First-principles data

Within TPSS, CaRhN (P42/mmc) is found to have a DOS within ~0.2 eV of EF of 0.476 states/eV per atom.

FePt3Ni3 (R3m) was studied in DFT-r2SCAN, where its DOS within ~0.2 eV of EF equals 0.783 states/eV per atom, its electron spin polarization in an energy window around EF equals -54.21 % and its highest spin moment of any atom equals 3.063 Bohr magnetons.

Al3Ti5 (Cmmm) was studied in HISS+SOC, where its DOS within ~0.2 eV of EF equals 0.608 states/eV per atom.

SnIrSe4 (P2/m) was studied in LDA (VWN), where its DOS within ~0.2 eV of EF equals 0.424 states/eV per atom.

V2ZrN (Cmmm) (at a pressure of 15 GPa) was studied in MGGAC, where its DOS within ~0.2 eV of EF equals 0.769 states/eV per atom and its average electron speed at the Fermi level equals 2.451 10⁵ m/s.

Within MGGAC, InCuAuZr (F-43m) is found to have a DOS within ~0.2 eV of EF of 0.362 states/eV per atom.

Ru2B3 (P6_3/mmc) (at a pressure of 5 GPa) was studied in DFT-r2SCAN, where its DOS within ~0.2 eV of EF equals 0.186 states/eV per atom.

Mo3Pd2 (I4/mmm) was studied in SCAN, where its DOS within ~0.2 eV of EF equals 0.827 states/eV per atom.

Y4AuZn (P4/mmm) (+1.2% biaxial strain in the (001) plane) was studied in DFT-PBEsol, where its DOS within ~0.2 eV of EF equals 1.549 states/eV per atom, its E(ε) − E(0) equals 1.959 meV per atom and its average in-plane stress (σxx + σyy)/2 (tensile > 0) equals 0.841 GPa.

Within DFT-r2SCAN, Pd2Si (P6_3/mmc) is found to have a DOS within ~0.2 eV of EF of 0.412 states/eV per atom.

Within DFT-PBEsol, Al5N2P2Sb (I-4m2) (remark: doubtful) is found to have a DOS within ~0.2 eV of EF of 0.159 states/eV per atom.

AuPd2W (R-3m) was studied in DFT-PBEsol, where its DOS within ~0.2 eV of EF equals 0.807 states/eV per atom and its average electron speed at the Fermi level equals 4.737 10⁵ m/s.